Computed values

Task: estimate the r²SCAN+rVV10 result for TiZnNi6 (space group Cmmm).
Answer: formation energy per atom -0.21 eV atom⁻¹